First-principles data

3C-SiC (F-43m) with Ti on 6.25% of the C sites (3.0×10²¹ cm⁻³), periodic array of neutral dopants, at the undoped r2SCAN lattice, site symmetry 3m, no spin-orbit coupling / HSE06 on r2SCAN geometries (remark: not checked against measurements; the conduction band edge is ill-defined) / E(lowest split CBM level, doped) − E_CBM(undoped): -3.453 eV / unfolding weight of the lowest-energy CBM sublevel: 7 % / conduction band edge shift ΔE_c on doping (second-lowest split level): -1.004 eV / Bloch spectral weight of the next-to-lowest level of the split CB edge: 28 % / energy change from undoped to doped crystal for the third-lowest sublevel of the conduction band minimum: 0.389 eV / spectral weight of the third-lowest component of the split conduction band edge: 49 %
polar orthorhombic HfO2 (space group Pca2_1) with 12.5% of the cations replaced by Gd and 6.25% of the anions replaced by F, σ = 0, single SQS configuration, Hf28Gd4O60F4 / r²SCAN (remark: not checked against measurements) / lattice parameter a: 5.284 Å / b lattice parameter: 5.087 Å / lattice constant c: 5.128 Å
Si0.5Ge0.5(100)-(2×1), with one H on each dimer atom, etch step (*Si)Ge(OH)3 + H2O(g) + H2O(g) → *SiH + Ge(OH)4(g) + H2O(g) (H2O breaking the last Ge-Si back bond, with a second H2O as the proton's relay; once the site has reacted with 2 H2O), at the Ge that starts bonded to O at 1.78, O at 1.79, O at 1.80 and Si at 2.40 Å, whose 2.40 Å bond breaks, 1.22 nm² cell / RPBE//r2SCAN+rVV10 (remark: not checked against measurements; one random arrangement of the alloy) / pre-reaction coadsorption energy of the two molecules (negative values indicate binding): -0.46 eV
cyclo[CH2CH2CH2CH2CH2CH2CHCH] adsorbed on Al/Cu-terminated θ-CuAl2(101) / detailed balance with unit sticking on optB88-vdW//rev-vdW-DF2 (remark: the same calculation in rev-vdW-DF2 missed its lab check on binding energies) / lg(k_des/s⁻¹) at T = 200 °C: 9.3 / lg(k_des/s⁻¹) at T = 300 °C: 10.6 / lg(k_des/s⁻¹) at T = 400 °C: 11.4
antimony telluride, Te recoil, tetradymite-type host, struck atom bonded to 3 Sb, 140-atom supercell, 0 K, lattice from r2SCAN+rVV10, kick about 3° from [000-1], 121° from a neighbour bond, straight-line path 2.2 Å from the Sb atom 4.8 Å ahead, one MD trajectory after a 10.9 eV recoil / RPBE on r2SCAN geometries (remark: not checked against measurements) / trajectory maximum of E_pot − E_pot(perfect crystal): 8.67 eV
C dangling bond (backed by three Si) with added OH near the interface of Al2O3 on 4H-SiC(0001), 1.1 Å deep in 4H-SiC, interface 2, C-face (000-1) 4H-SiC/Al2O3 / TASK (remark: one site in one model; shallow levels aren't counted; a lower structure may be missing; the passivant also bonds to other atoms; the passivant doesn't stay bonded at the defect; the defect moves or rebonds away from this site; its depth differs with its charge) / equilibrium defect charge at E_F − E_V = 0, referenced to the 4H-SiC valence band: 1 e / stable charge state at the CBM of 4H-SiC: 0.00 e
HfN(100), Hf/N-terminated: cyclo[C(CH3)CH2CH2CH2CH]* → cyclo[C(CH3)CH2CH2CHCH]* + H* / rev-vdW-DF2 / breaking C-H bond distance at the TS: 1.67 Å / magnitude of the imaginary frequency at the transition state in the rigid-slab approximation: 806 1/cm / q_Bader(ads) at the TS: -1.15 e / ZPE(TS) − ZPE(reactant state): -0.14 eV
ditungsten carbide [P-31m, #162], vanadium diffusing interstitially / PBEsol on r2SCAN geometries (remark: not checked against measurements) / migration barrier within the (001) plane: 1.26 eV / E_m (3D): 2.20 eV / solution energy at the highest saddle point, relative to bulk V: 5.16 eV
otherwise bare Ge(001)-(2×1), reaction SiH2CH3* → SiH(CH3)* + H* (decomposition of an adsorbed fragment; the group's H moves to a surface Ge atom that is two bonds from its site, and its Si atom bonds to a surface Ge atom that is two bonds from its site) at the two atoms of one dimer (Ge-SiH2CH3 and Ge-H), 2.56 nm² simulation cell / HSE06-D3(BJ)//r2SCAN+rVV10 (remark: r2SCAN+rVV10 missed its lab check on barriers; may be too high, as neighbouring dimers tilt alike at a saddle) / E_a: 0.98 eV / reverse barrier: 0.77 eV
Zn(C2H5)2 adsorbed on Pt(111) / detailed balance with unit sticking on rev-vdW-DF2 (remark: this method missed its lab check on binding energies; some starts fell apart, so it may be short-lived) / lg(k_des/s⁻¹) at T = 200 °C: 0.2 / lg(k_des/s⁻¹) at T = 300 °C: 2.9 / lg(k_des/s⁻¹) at T = 400 °C: 4.8
F-43m InP containing 3.1×10²⁰ cm⁻³ of Pb_In defects (1.56% of In sites), periodically repeated neutral impurity, at the pure host's r2SCAN+rVV10 lattice constants, SOC not included / TASK on r2SCAN geometries (remark: not checked against measurements) / dopant-induced VB edge shift (host-core reference): -0.002 eV / valence-band-edge spectral weight after doping: 100 % / percentage contribution of lead to the valence band maximum (VBM): 0.3 % / VBM exchange splitting ΔE_ex (minority − majority): 0.015 eV
SiO2(101) (α-cristobalite, 4.9 single silanols/nm²), band of the Hf-O stretch of OH bonded to Hf (mixed with the bend of OH bonded to Hf; the 3rd highest in wavenumber of 3 such; 2 modes per cell) at the reacting site before the step Hf-O-H* + SiH(NMe2)3 → Hf-O-SiH(NMe2)2* + HNMe2 (earlier: HfCl4 binds at O-H and loses Cl as HCl, then H2O replaces the grafted group's Cl with OH, releasing HCl (three times)), slab model with a cell area of 1.6 nm² / rev-vdW-DF2 (remark: such values missed their lab check in r2SCAN+rVV10) / intensity-weighted mean harmonic frequency: 531 1/cm
gaseous Si(iPr)Cl2, name: dichloro(isopropyl)silicon / G0W0@ωB97X-D3(BJ)//ωB97X-D3(BJ) (remark: not checked against measurements) / binding energy of occupied level 19, counted from the highest, with levels of like energy grouped: 22.7 eV / binding energy of occupied level 20, counted from the highest, with levels of like energy grouped: 25.0 eV / binding energy of occupied level 21, counted from the highest, with levels of like energy grouped: 25.1 eV / binding energy of occupied level 22, counted from the highest, with levels of like energy grouped: 25.8 eV
bare Al(111), ordered monolayer of the sulfonic acid C8H18O3S (R-SO3H → RSO3* + ½ H2, R = octyl) / r2SCAN+rVV10 on rev-vdW-DF2 geometries (remark: this kind of calculation missed its lab check) / most favourable monolayer density in terms of energy per molecule (of 3.63, 4.15 and 4.84): 3.63 molecules/nm²
reaction 1/2 [Cu(Me-amd)]2(g) → Cu(s) + 1/2 HMe-amd(g) + 1/2 CH3NC(CH3)NCH2(g), HMe-amd: N,N'-dimethylacetamidine, Me-amd: N,N'-dimethylacetamidinate / ωB97M-V with measured sublimation enthalpies (remark: this method missed its lab check) / ΔH(298 K) of reaction: 0.08 eV
SiH2I adsorbed on Si-terminated CoSi2(111) precovered with 2.7 Me-amd per nm², 1.49 nm² cell, Me-amd: N,N'-dimethylacetamidinate / RPBE//rev-vdW-DF2 (remark: the same calculation in rev-vdW-DF2 missed its lab check on clean surfaces; an adsorbed state may be short-lived; the layer has a lower arrangement that the search missed) / formation energy E_f with respect to gaseous SiH4, HI and H2: -0.70 eV
trimolybdenum silicide [Pm-3n, #223], Ru_Mo center, chemical-potential range limited by precipitation of the pure elements or by vacancies forming spontaneously, without other compounds as competing phases / PBEsol on r2SCAN geometries (remark: not checked against measurements) / solution energy of Ru under Mo-rich conditions, relative to bulk Ru: 0.58 eV / solution energy of Ru under Si-rich conditions, relative to bulk Ru: 0.09 eV
Si(110) covered with hydrogen except at the reacting site, band of the bend of SiH bonded to three Si (8 modes per cell) beside the reacting site before the step SnCl4(g) → SnCl3* + Cl* (at two bonded surface atoms (bare Si and bare Si)), slab model with a cell area of 1.3 nm² / r2SCAN+rVV10 (remark: not checked against measurements) / I_IR per cell (E ⊥ surface): 4.8 km/mol
magnesium oxide, Ga_Mg–Va_Mg, charge +1, spin 1, about C2v symmetry, nucleus: Mg with 6 O at 2.04 to 2.15 Å, 2.15 Å from the atom with the most spin, mean of 4 alike / PBEsol on HSE06 geometries (remark: the isotropic part lacks core polarization) / ²⁵Mg isotropic hyperfine coupling constant: 1.13 MHz / b(²⁵Mg) = (A∥ − a)/2: -0.04 MHz
boron nitride [F-43m, #216], Ti_i center, defect conc. 1E20/cm³, charge 0 / PBEsol (partly with r2SCAN force constants) + T-matrix and Boltzmann transport (remark: the same calculation in r2SCAN missed its lab check; from a small supercell, whose images affect the defect strongly) / reduction in lattice thermal conductivity at room temperature: 67 % / extra thermal resistivity at room temperature: 2.4 m K/kW
amorphous Ga-Zn mixed oxide with a molar Ga-to-Zn ratio of 1:5, O atom (bonded to 4 Zn; 3.08 Å from the defect) at an O vacancy holding two H (charge 0; as two H on metals; the missing O was bonded to 4 Zn; nearest metals Zn at 1.6 Å, Zn at 2.1 Å, Zn at 2.1 Å, Zn at 2.7 Å and Zn at 3.5 Å) / r²SCAN (remark: such values missed their lab check; a learned potential made the glass; includes a lasting rearrangement of the glass; the sign means little, as η is near 1) / ¹⁷O quadrupolar coupling constant C_Q: -1.73 MHz / η_Q: 0.98
HfO2(-111) (monoclinic, hydroxylated, terminal OH 2.3/nm², bridging OH 2.3/nm²), band of the bend of OH bonded to two Hf (the higher in wavenumber of 2 such; one mode per cell) at the reacting site before the step O-HfCl3* + H2O → O-HfCl2(OH)* + HCl (earlier: HfCl4 binds at O-H and loses Cl as HCl), slab model with a cell area of 1.3 nm² / rev-vdW-DF2 (remark: not checked against measurements) / I_IR per cell (E ⊥ surface): 64 km/mol
HfSSe(S-Hf-Se)/HfS2 on sliding AbC AbC → AbC BcA, HfSSe on top and its atoms listed from the bottom, anion positions in capital letters, lowest plane first, strained to remove the lattice mismatch / optB86b-vdW (remark: not checked against measurements) / unit cell length a: 3.640 Å / change in the electrostatic potential offset (upper vacuum plateau minus lower): -4.5 mV / switchable P_2D (half the absolute change in vertical dipole per area): 0.020 pC/m
diffusion of the interstitial N along the Σ11 (113)[1-10] symmetric tilt grain boundary in fluorite NiSi2 / RPBE (remark: not checked against measurements; some host atoms leave their sites in the lowest form) / E_seg relative to the same defect in bulk NiSi2 (negative = bound): -1.65 eV